Calculated properties

formula, symmetry, system, functional, remark, result
K2PdC2, P-3m1, "neutral carbon-site vacancy, 30-atom simulation cell", PBEsol, -, net spin magnetization integrated over the cell 2 μ_B; largest single-site spin moment (m_max) 1.296 μ_B
ZrSe3, P21/m, "sheet, 1 layer", r2SCAN+D3(BJ), -, ionization energy 5.62 eV
wurtzite AlSb(10-10) surface, -, film 3.8 angstroms in thickness, SCAN, doubtful: it includes the strain energy of another functional's geometry, surface energy per unit area 0.52 J/m^2
epsilon-Fe3N, -, "neutral iron-on-nitrogen antisite defect, 24-atom simulation cell", PBEsol, -, DOS within ~0.4 eV of E_F 1.061 states/eV per atom; degree of spin polarisation around E_F -14.58 %; net spin magnetization integrated over the cell 33.87 μ_B; largest single-site spin moment (m_max) 2.029 μ_B